Computed values

Ruddlesden-Popper Sr3Fe2O6 in I4/mmm, +4.5% shear strain between [001] and [110]; PET-OMat-S (machine-learned potential) (remark: not the ground state); strain energy per atom: 4.791 meV atom⁻¹; shear stress τ: 2.382 GPa
delafossite AgInO2 in R-3m, +2.4% uniaxial strain along [1-100], other dimensions held; DFT-PBEsol; strain energy per atom: 4.342 meV atom⁻¹; uniaxial stress (tension positive): 3.884 GPa
Al2In3P2Sb3 in #160, (0001) biaxial strain, ε = -1.5%; GAM; strain energy per atom: 4.622 meV atom⁻¹; avg. in-plane stress (+ = tension): -1.611 GPa
SrCaNI in P-3m1, -1% biaxial strain in the (0001) plane; DFT-PBEsol; strain energy per atom: 1.859 meV atom⁻¹; avg. in-plane stress (+ = tension): -1.263 GPa
Mn2CaP2 in #164, -0.75% [0001] uniaxial strain; HISS (remark: doubtful); strain energy per atom: 0.374 meV atom⁻¹; uniaxial stress (tension positive): -0.787 GPa
downeyite (selenium(IV) oxide), +2.25% shear, axes [110] and [001]; rVV10; strain energy per atom: 0.070 meV atom⁻¹; shear stress τ: 0.076 GPa
Al3GaN4 in #215, (001) biaxial strain, ε = -0.75%; LAK; strain energy per atom: 1.268 meV atom⁻¹; avg. in-plane stress (+ = tension): -2.373 GPa
rock-salt cadmium sulphide, +1% uniaxial deformation along [111], cell otherwise fixed; MS-B86bl; strain energy per atom: 0.479 meV atom⁻¹; uniaxial stress (tension positive): 1.205 GPa
GeSi3 in #160, (0001) biaxial strain, ε = +1.6%; DFT (LDA); strain energy per atom: 6.614 meV atom⁻¹; avg. in-plane stress (+ = tension): 3.135 GPa
calcium tungsten oxide in #88, +1.5% equibiaxial strain in (001), other strain components zero; DFT-PBEsol; strain energy per atom: 3.544 meV atom⁻¹; avg. in-plane stress (+ = tension): 2.811 GPa
Rb3TeF in #221, (001) biaxial strain, ε = +1%; DFT (LDA); strain energy per atom: 0.965 meV atom⁻¹; avg. in-plane stress (+ = tension): 0.545 GPa
Al4GaP5 in #82, (110) biaxial strain, ε = +1%; DFT-PBEsol; strain energy per atom: 1.935 meV atom⁻¹; avg. in-plane stress (+ = tension): 1.507 GPa
MgK2GeSe4 in #121, (110) biaxial strain, ε = +1.2%; DFT-PBEsol; strain energy per atom: 1.252 meV atom⁻¹; avg. in-plane stress (+ = tension): 0.627 GPa
Sn2Pb2Se2TeS in #8, -1.6% [010] uniaxial strain; PET-OMAD-S (machine-learned potential); strain energy per atom: 0.914 meV atom⁻¹; uniaxial stress (tension positive): -0.666 GPa
Cu2SrO2 in #141, +1% [001] uniaxial strain; TM; strain energy per atom: 0.642 meV atom⁻¹; uniaxial stress (tension positive): 1.396 GPa
B2NP in P-4m2, +1% uniaxial strain along [001]; DFT-PBEsol; strain energy per atom: 1.194 meV atom⁻¹; uniaxial stress (tension positive): 4.553 GPa